Calculated properties

We ran PBEsol on r2SCAN+rVV10 geometries on LaAlO$_3$ with the perovskite structure ((001) film, -3% epitaxial strain, I4/mcm structure, pseudocubic cell with a ≤ b) (remark: not checked against measurements) and found that its mean Z*$_{aa}$(La) is 4.36 e, its mean Born effective charge Z*$_{bb}$ of La is 4.36 e, its mean La Born charge Z* parallel to the c axis is 4.67 e, its mean Z*$_{aa}$(Al) is 2.89 e, its mean Born effective charge Z*$_{bb}$ of Al is 2.89 e and its mean Al Born charge Z* parallel to the c axis is 2.91 e.

We ran PBE0-D3(BJ)//ωB97X-D3(BJ) on the polar dissociation of an isolated MoHF$_4$ molecule to MoHF$_3$⁺ and F⁻ by electron impact (remark: not checked against measurements) and found that its thermochemical threshold E$_{th}$(0 K) is 10.05 eV.